First-principles data

r²SCAN run on Ti2AuC [R-3m] finished: average QTAIM atomic volume of Ti = 9.4 Å³, average QTAIM atomic volume of Au = 23.7 Å³, average QTAIM atomic volume of C = 13.1 Å³
HSE06 run on InBiBa2O6 [#201] finished: calculated Eg = 1.12 eV
r²SCAN+rVV10 run on TlRb4SbCl12 [#123] finished: hull distance = 0.0 meV atom⁻¹, crystal binding energy relative to isolated atoms = 2.97 eV atom⁻¹, density = 3.55 g/cm3, formation enthalpy with spin-orbit coupling = -1.623 eV atom⁻¹
r²SCAN run on Al2YBa3O8 [#13] finished: DOS effective mass md* of the conduction band = 2.6 m_e, NC (300 K) = 1e+20 per cm³, splitting between the lowest CB and the next like-spin CB = 0.13 eV, separation between Ec↑ and Ec↓ = 3.35 eV, mh* = 4.1 m_e, mdh* = 6.5 m_e
r²SCAN+U run on MnBiSr3O6 [#14] finished: C11 = 182 GPa, C12 = 46.8 GPa, C13 = 62.3 GPa, C22 = 124 GPa, C23 = 49.8 GPa, C33 = 179 GPa
r²SCAN run on YbMg [Pm-3m] finished: mean Bader charge on ytterbium atoms = 0.83 e, mean Bader charge on magnesium atoms = -0.83 e
r²SCAN run on AgPd3Sb [#11] finished: E_f = -0.29 eV atom⁻¹
HSE06 run on In3Ru [#136] finished: calculated Eg = 0.56 eV